## bixbyite In2O3 in Ia-3, Cd on In's site, charge +1, spin 1, on the In site with 6 O at a mean 2.19 Å, about C2 symmetry, nucleus: O with 3 In at 2.16 to 2.19 Å and 1 Cd at 2.25 Å, 2.84 Å from the atom with the most spin, mean of 2 alike
HSE06 results
remark: a lower, rearranged state exists
oxygen-17 hyperfine interaction tensor eigenvalue closest to zero: 3.52 MHz
intermediate-magnitude principal value of the ¹⁷O hyperfine tensor: 4.56 MHz
¹⁷O A-tensor eigenvalue of largest magnitude: -26.1 MHz
core-polarization contribution to the ¹⁷O isotropic hyperfine coupling constant: 9.03 MHz

## α-Al2O3 in R-3c, Ge on Al's site next to Ge on Al's site, charge -1, spin 1/2, about C1 symmetry, nucleus: O with 3 Al at 1.83 to 1.94 Å and 1 Ge at 2.05 Å, 2.05 Å from the atom with the most spin
HSE06 results
remark: this charge is never the stable one
oxygen-17 hyperfine interaction tensor eigenvalue closest to zero: -110 MHz
intermediate-magnitude principal value of the ¹⁷O hyperfine tensor: -110 MHz
¹⁷O A-tensor eigenvalue of largest magnitude: -171 MHz
core-polarization contribution to the ¹⁷O isotropic hyperfine coupling constant: 15.1 MHz

## monoclinic hafnia, S atom occupying an O lattice site adjacent to a Hf vacancy, charge -1, spin 1/2, on the O site with 3 Hf at a mean 2.08 Å, about C1 symmetry, nucleus: O with 3 Hf at 2.06 to 2.11 Å, 3.11 Å from the atom with the most spin
HSE06 results
remark: this charge is never the stable one
oxygen-17 hyperfine interaction tensor eigenvalue closest to zero: -7.80 MHz
intermediate-magnitude principal value of the ¹⁷O hyperfine tensor: -7.89 MHz
¹⁷O A-tensor eigenvalue of largest magnitude: -23.0 MHz
core-polarization contribution to the ¹⁷O isotropic hyperfine coupling constant: 3.99 MHz

## low quartz (silicon dioxide), Hf atom occupying a Si lattice site adjacent to a P atom occupying a Si lattice site, charge 0, spin 1/2, about C1 symmetry, nucleus: O with 1 Si at 1.63 Å, 1 P at 1.73 Å and 1 Hf at 2.82 Å, 1.73 Å from the atom with the most spin
HSE06 results
remark: this charge is never the stable one
oxygen-17 hyperfine interaction tensor eigenvalue closest to zero: -132 MHz
intermediate-magnitude principal value of the ¹⁷O hyperfine tensor: -134 MHz
¹⁷O A-tensor eigenvalue of largest magnitude: -216 MHz
core-polarization contribution to the ¹⁷O isotropic hyperfine coupling constant: 20.5 MHz

## monoclinic gallium(III) oxide, Ag atom occupying a Ga lattice site, charge 0, spin 1, on the Ga site with 6 O at a mean 2.00 Å, about Cs symmetry, nucleus: O with 3 Ga at 1.86 to 2.05 Å and 1 Ag at 2.18 Å, 2.18 Å from the atom with the most spin, mean of 2 alike
HSE06 results
oxygen-17 hyperfine interaction tensor eigenvalue closest to zero: -15.3 MHz
intermediate-magnitude principal value of the ¹⁷O hyperfine tensor: -15.3 MHz
¹⁷O A-tensor eigenvalue of largest magnitude: -54.9 MHz
core-polarization contribution to the ¹⁷O isotropic hyperfine coupling constant: 10.8 MHz

## rock-salt magnesia, Li atom occupying a Mg lattice site adjacent to a Li atom occupying a Mg lattice site, charge 0, spin 1, about D2h symmetry, nucleus: O with 4 Mg at 2.09 to 2.12 Å and 2 Li at 2.38 to 2.39 Å, with the most spin, mean of 2 alike
HSE06 results
remark: HSE06, which gave the structure, may spread the hole too far
oxygen-17 hyperfine interaction tensor eigenvalue closest to zero: 37.3 MHz
intermediate-magnitude principal value of the ¹⁷O hyperfine tensor: 37.4 MHz
¹⁷O A-tensor eigenvalue of largest magnitude: -129 MHz
core-polarization contribution to the ¹⁷O isotropic hyperfine coupling constant: 46.4 MHz

## wurtzite zinc(II) oxide, Na atom occupying a Zn lattice site adjacent to an O vacancy, charge 0, spin 1/2, about Cs symmetry, nucleus: O with 4 Zn at 1.93 to 2.01 Å, 4.6 Å from the atom with the most spin
HSE06 results
remark: this charge is never the stable one
oxygen-17 hyperfine interaction tensor eigenvalue closest to zero: -11.2 MHz
intermediate-magnitude principal value of the ¹⁷O hyperfine tensor: -11.3 MHz
¹⁷O A-tensor eigenvalue of largest magnitude: -21.6 MHz
core-polarization contribution to the ¹⁷O isotropic hyperfine coupling constant: 2.61 MHz

## HfSiO4 (hafnium orthosilicate) in I41/amd, F atom occupying an O lattice site adjacent to an Y atom occupying a Hf lattice site, charge -1, spin 1/2, about Cs symmetry, nucleus: O with 1 Si at 1.64 Å and 2 Hf at 2.08 to 2.28 Å, 1.64 Å from the atom with the most spin, mean of 2 alike
HSE06 results
remark: this charge is never the stable one
oxygen-17 hyperfine interaction tensor eigenvalue closest to zero: -48.8 MHz
intermediate-magnitude principal value of the ¹⁷O hyperfine tensor: -49.2 MHz
¹⁷O A-tensor eigenvalue of largest magnitude: -74.7 MHz
core-polarization contribution to the ¹⁷O isotropic hyperfine coupling constant: 5.88 MHz

## baddeleyite (zirconium dioxide), C atom occupying an O lattice site adjacent to a Nb atom occupying a Zr lattice site, charge -2, spin 1/2, on the O site with 4 Zr at a mean 2.21 Å, about C1 symmetry, nucleus: O with 3 Zr at 2.14 to 2.25 Å and 1 Nb at 2.20 Å, 2.2 Å from the atom with the most spin
HSE06 results
oxygen-17 hyperfine interaction tensor eigenvalue closest to zero: 1.03 MHz
intermediate-magnitude principal value of the ¹⁷O hyperfine tensor: 3.03 MHz
¹⁷O A-tensor eigenvalue of largest magnitude: -10.1 MHz
core-polarization contribution to the ¹⁷O isotropic hyperfine coupling constant: 1.59 MHz

## ordered Hf0.5Zr0.5O2 in Pc, Cr atom occupying a Hf lattice site, polar orthorhombic phase, Hf and Zr in alternate (001) planes, charge -2, spin 2, about C1 symmetry, nucleus: O with 1 Cr at 2.05 Å, 1 Hf at 2.07 Å and 1 Zr at 2.07 Å, 2.05 Å from the atom with the most spin
HSE06 results
oxygen-17 hyperfine interaction tensor eigenvalue closest to zero: 1.76 MHz
intermediate-magnitude principal value of the ¹⁷O hyperfine tensor: 2.14 MHz
¹⁷O A-tensor eigenvalue of largest magnitude: 3.07 MHz
core-polarization contribution to the ¹⁷O isotropic hyperfine coupling constant: -0.15 MHz

## cubic yttria in Ia-3, Zn atom occupying an Y lattice site, charge -2, spin 1/2, on the Y site with 6 O at a mean 2.28 Å, about C1 symmetry, nucleus: O with 1 Zn at 2.00 Å and 3 Y at 2.24 to 2.29 Å, 2.0 Å from the atom with the most spin
HSE06 results
remark: this charge is never the stable one
oxygen-17 hyperfine interaction tensor eigenvalue closest to zero: -33.6 MHz
intermediate-magnitude principal value of the ¹⁷O hyperfine tensor: -34.0 MHz
¹⁷O A-tensor eigenvalue of largest magnitude: -54.2 MHz
core-polarization contribution to the ¹⁷O isotropic hyperfine coupling constant: 4.92 MHz

## hexagonal La2O3 in P-3m1, Co on La's site, charge +2, spin 3, about Cs symmetry, nucleus: O with 1 Co at 1.79 Å and 3 La at 2.61 to 2.77 Å, 1.79 Å from the atom with the most spin
HSE06 results
remark: a lower, rearranged state exists
oxygen-17 hyperfine interaction tensor eigenvalue closest to zero: -7.92 MHz
intermediate-magnitude principal value of the ¹⁷O hyperfine tensor: -13.3 MHz
¹⁷O A-tensor eigenvalue of largest magnitude: -13.8 MHz
core-polarization contribution to the ¹⁷O isotropic hyperfine coupling constant: 10.7 MHz

## anatase titania, Co atom occupying a Ti lattice site, charge 0, spin 1/2, about C2v symmetry, nucleus: O with 1 Co at 1.88 Å and 2 Ti at 1.94 to 2.00 Å, 1.88 Å from the atom with the most spin, mean of 2 alike
HSE06 results
remark: a lower, rearranged state exists
oxygen-17 hyperfine interaction tensor eigenvalue closest to zero: 3.36 MHz
intermediate-magnitude principal value of the ¹⁷O hyperfine tensor: -3.98 MHz
¹⁷O A-tensor eigenvalue of largest magnitude: -19.8 MHz
core-polarization contribution to the ¹⁷O isotropic hyperfine coupling constant: 1.09 MHz

## rutile germania, Tc atom occupying a Ge lattice site, charge -1, spin 1, about D2h symmetry, nucleus: O with 2 Ge at 1.83 to 1.85 Å and 1 Tc at 2.01 Å, 2.01 Å from the atom with the most spin, mean of 4 alike
HSE06 results
oxygen-17 hyperfine interaction tensor eigenvalue closest to zero: 3.34 MHz
intermediate-magnitude principal value of the ¹⁷O hyperfine tensor: 4.06 MHz
¹⁷O A-tensor eigenvalue of largest magnitude: -8.53 MHz
core-polarization contribution to the ¹⁷O isotropic hyperfine coupling constant: 2.74 MHz

## ZrSiO4 (zirconium orthosilicate) in I41/amd, Si vacancy, charge 0, spin 1, about C1 symmetry, nucleus: O with 1 O at 1.20 Å, part of the defect and with the most spin
HSE06 results
remark: a lower, rearranged state exists; the state is in doubt
oxygen-17 hyperfine interaction tensor eigenvalue closest to zero: 56.1 MHz
intermediate-magnitude principal value of the ¹⁷O hyperfine tensor: -90.6 MHz
¹⁷O A-tensor eigenvalue of largest magnitude: -98.4 MHz
core-polarization contribution to the ¹⁷O isotropic hyperfine coupling constant: 81.7 MHz

## rutile SnO2 in P42/mnm, Hg on Sn's site, charge 0, spin 1, about D2h symmetry, nucleus: O with 3 Sn at 2.06 to 2.07 Å, 4.68 Å from the atom with the most spin, mean of 2 alike
HSE06 results
oxygen-17 hyperfine interaction tensor eigenvalue closest to zero: -2.29 MHz
intermediate-magnitude principal value of the ¹⁷O hyperfine tensor: -2.30 MHz
¹⁷O A-tensor eigenvalue of largest magnitude: -9.41 MHz
core-polarization contribution to the ¹⁷O isotropic hyperfine coupling constant: 1.86 MHz